DFT results

LDA on r2SCAN+rVV10 geometries run on a free-standing (001) film of 6 cation layers cut from antipolar orthorhombic (Pbca) ZrO2, indexed on a 10.1 × 5.3 × 5.1 Å cell, bare, doped with 2 N for O and 1 O vacancy per 53 Å² cell, dopants in the outermost cation layer (remark: not checked against measurements; includes a lasting rearrangement of the host) finished: solution energy with NH3 consumed and H2O released = 2.466 eV per N, doping-induced change in the vacuum level difference (dopant-side surface minus opposite surface) = 0.31 eV